reaction SiH3Cl* → SiH3* + Cl* on Si-terminated NiSi2(111) precovered with 3.3 (EtCp) per nm², 1.54 nm² cell by harmonic transition-state theory on rev-vdW-DF2 (remark: this method missed its lab check on clean surfaces' barriers; the layer has a lower arrangement that the search missed; the barrier may be too high, as the path starts above the reactants' lowest state; the surface itself rearranges; the search may have missed a lower arrangement of the layer) → decadic logarithm of the forward rate coefficient in s⁻¹ at 200 °C -4.0, decadic logarithm of the forward rate coefficient in s⁻¹ at 300 °C -1.4, decadic logarithm of the forward rate coefficient in s⁻¹ at 400 °C 0.5, base-10 logarithm of the reaction probability per incident gas molecule at 300 °C, if not blocked by the layer -14.3
wurtzite AlN containing 33.3 at.% lanthanum relative to total cations, (0001) film at +2% biaxial strain, one quasi-random Al32La16N48 cell by r²SCAN+rVV10 (remark: not checked against measurements) → static dielectric tensor component ε$_{11}$ = ε$_{22}$ at constant strain (3 ∥ c) 16.56, static dielectric constant along c at fixed strain 18.61
single K atom on suspended single-layer InSe with one V_Se in the top face by RPBE on r²SCAN+rVV10 geometries (remark: not checked against measurements) → penetration barrier from above, relative to the landing site 3.13 eV, crossing barrier from the lower face to the upper face, with the landed adatom as initial state 3.35 eV
pristine W(110), reaction MoCp2H2 → C10H11Mo* + H* (by C-H scission; MoCp2H2 = bis(cyclopentadienyl)dihydridomolybdenum) at a full inhibitor layer of (dimethylamino)trimethylsilane (bound by SiMe3(NMe2) → SiC5H14N* + ½ H2; 2.0 per nm²), 1.48 nm² cell by r²SCAN+rVV10 (remark: not checked against measurements; other bonds change too; the inhibitors move aside, over an unknown barrier) → reaction energy before product desorption, relative to the separated reactants -3.31 eV
a-In–Ga–Zn–O with cation ratio In:Ga:Zn = 1:2:1, Ga atom (bonded to 5 O; 3.87 Å from the defect) at an O vacancy holding two H (charge 0; as two H on metals; the missing O was bonded to 3 In; nearest metals In at 2.1 Å, In at 2.1 Å, In at 2.1 Å, Ga at 3.2 Å and Zn at 3.7 Å) by HSE06 on r²SCAN geometries (remark: such values missed their lab check; a learned potential made the glass) → NQCC C_Q for Ga-71 -10.5 MHz
vacancy-compensated Mg-doped Pca2₁ ZrO$_2$, Mg on 9.38% of cation sites and vacancies on 4.69% of O sites, stress-free, one quasi-random Zr29Mg3O61 cell, single domain, axis 1 the long one and 3 along the polarization as counted from fluorite by DFT-HSE06 (remark: not checked against measurements; a more distorted form of the stress-free polar phase is lower) → piezoelectric charge coefficient (d31) -0.5 pm/V, piezoelectric charge coefficient (d32) -2.2 pm/V, piezoelectric charge coefficient (d15) 1.5 pm/V, piezoelectric charge coefficient (d24) 12.8 pm/V
Mo(110) with adsorbed TiCl$_4$ and no other surface species or termination layer, coverage 0.89 per nm², reacted: split into TiCl2 (on Mo) and 2 × Cl (on Mo), 2 Ti-Cl bonds opened by r²SCAN+rVV10 (remark: this method missed its lab check; other products may be lower) → reactive adsorption energy relative to the gas-phase molecule (negative = exothermic) -4.16 eV
clean (110) surface of molybdenum in comparison with amorphous SiO$_2$ bearing 4.1 OH per square nanometer, initial uptake of tricarbonyl(trimethylenemethane)ruthenium after the inhibitor ethanol (100 Pa; a full layer wherever it stays), precursor at 10 Pa by transition-state theory on r²SCAN+rVV10 (no better than guessing on published processes) (remark: this method missed its lab check on sticking probabilities; first steps on ideal surfaces, not a film's selectivity; one patch of a glass that a learned potential made; the reference surface relaxed to a lower form; the slab has a lower form; this approach missed its lab check on selectivity; uptake on Mo(110) is rough) → decadic logarithm of the uptake rate ratio r(Mo(110))/r(SiO$_2$) at 150 °C 3.1
isobutane adsorbed on bare Cu(111), coverage 1.14 per nm², intact by r²SCAN+rVV10 → Bader net charge on the adsorbed molecule or its fragments -0.03 e, Δφ upon adsorption -0.43 eV
GaN (gallium nitride), complex of Si replacing Ga and a Ga vacancy defect (Si$_\text{Ga}$–v$_\text{Ga}$), charge 0, spin 1, about C1 symmetry, nucleus: Ga with 4 N at 1.93 to 1.95 Å, 1.93 Å from the atom with the most spin by PBEsol on HSE06 geometries (remark: the ground state is unsure; the isotropic part lacks core polarization) → isotropic hyperfine parameter a(⁶⁹Ga) -39.3 MHz, ⁶⁹Ga anisotropic hyperfine parameter b (A∥ = a + 2b) 1.73 MHz
restructured amorphous InGaZnO$_4$ bearing OH groups, of which 5.2 per nm² have been replaced with chlorine, 1.16 nm² cell by HSE06//r²SCAN+rVV10 (remark: a rebuilt layer, which a real surface needn't reach; one patch of a glass that a learned potential made) → shift of the vacuum level from the unmodified surface, relative to the potential deep in the slab 1.04 eV
bulk crystalline MgF$_2$ in P42/mnm, etch reaction MgF2(s) + HBr(g) → MgFBr(g) + HF(g) by rev-vdW-DF2//r²SCAN+rVV10 (remark: only r2SCAN+rVV10 has a lab check's verdict) → overall reaction energy, normalised to the number of atoms removed 3.60 eV